Within PBEsol, the Sb_Hg defect in orthorhombic Ag2 Hg1 S4 Si1 [Pmn21, no. 31] (1 out of 4) is found to have a net spin moment of the cell of 0.997 μB and a largest spin moment on one atom of 0.230 μB.

Within HSE06, the Ge_O defect in alpha-beryllium oxide (1 out of 24) is found to have a lattice constant a of 2.726 Å, a lattice constant c of 4.476 Å, a mean distance from the doped site to its 4 nearest neighbours of 2.066 Å and a change in volume per atom of 5.539 %.

The S_Te defect in monoclinic copper(I) telluride [C2/m, no. 12] (1 out of 8) was studied in r2SCAN+D3(BJ), where its density of states within about 0.4 eV of the Fermi level equals 0.216 states/eV per atom.

The neutral Ag_i defect in orthorhombic Ag1 Au8 In2 [Immm, no. 71] (33-atom simulation cell) was studied in r2SCAN, where its largest shift of a host atom equals 0.196 Å.

Within PET-MAD-S 1.6 (machine-learned potential), a (110)-oriented tetragonal Pt2 Sr1 Zr1 surface [P4/mmm, no. 123] (4.8 Å thick film) is found to have a surface energy of 0.99 J/m2.

Within vdW-DF-C09, HfCoSi [Pnma] is found to have a density of states within about 0.4 eV of the Fermi level of 0.681 states/eV per atom.

Within HSE06+D3(BJ), Al substituting for Sn in MoReSn2S8 [P-6m2] (25% Al) is found to have a density of states within about 0.4 eV of the Fermi level of 0.234 states/eV per atom.

Within TASK, the neutral V_Te defect (site 3 of 4) in a sheet of rhenium ditelluride (36-atom simulation cell) is found to have an ionization energy of 4.35 eV.

tetragonal O1 Sb1 Y1 Zn1 [P4/nmm, no. 129] was studied in MACE-MPA-0 (machine-learned potential), where its shear modulus (Hill average) equals 22.02 GPa, its Young's modulus (Hill average) equals 60.35 GPa, its elastic constant C11 equals 123.5 GPa, its elastic constant C12 equals 64.12 GPa, its elastic constant C13 equals 56.40 GPa and its elastic constant C33 equals 101.7 GPa.

P substituting for O (14-fold site) in La3SiN3O2 [Fmm2] (1 in 8) was studied in PBEsol, where its net spin moment of the cell equals 0.999 μB and its largest spin moment on one atom equals 0.150 μB.

Within r2SCAN, orthorhombic ordered Ta0.5Nb0.5Ni3 [Cmmm, no. 65] is found to have a theoretical band gap of 0.00 eV.

Within HSE06, the Ti_Sc defect (next to 6 S) in cubic ordered ScSe0.25S0.75 [Pm-3m, no. 221] (1 out of 16) (remark: doubtful: it includes the strain energy of another functional's geometry) is found to have a substitution energy of 1.52 eV.